rVV10 gives LiH3SO (space group C2/m, #12) a computed energy band gap of 3.9 eV.

vdW-DF3-opt1 gives TiRuAl2 (space group F-43m) a volume of 14 Å3/atom.

PET-OMat-S (machine-learned potential) gives MgZrIrCu (space group F-43m, #216) a bulk modulus B_0 of 132 GPa.

r2SCAN predicts that Sc2InYN4 (space group R-3m, #166) has a hole effective mass (harmonic mean over directions) of 0.421 m₀.

r2SCAN predicts that La2Fe3MoC4 (space group C222, #21) has a density ρ of 7.421 g cm⁻³, a mean NN distance of 2.146 angstrom, an a of 4.965 angstrom, a unit-cell parameter b of 10.69 angstrom, a lattice constant c of 4.971 angstrom and an average distance from Fe to its 4 nearest neighbors of 1.961 angstrom.

PBEsol gives HfTaIr4Zn2 (space group P4/mmm, #123) a density of electronic states g(E) within roughly 0.2 eV on either side of the Fermi level of 0.285 states/eV per atom, an isotropic shear modulus μ (Hill approximation) of 95.28 GPa, an E_VRH of 253.7 GPa, a c11 of 342.1 GPa, a c12 of 178.3 GPa and a c13 of 224.5 GPa.

AM05 predicts that Li2ScGaTe4 (space group I-4) has a volume of 32 Å3/atom.

PET-MAD-S 1.6+D3(BJ) (machine-learned potential) predicts that half-Heusler TiPtGe (space group F-43m, #216) (ε_[111] = +1%, uniaxial) has a strain energy of 1.120 meV/atom and a uniaxial stress (tension positive) of 2.051 GPa.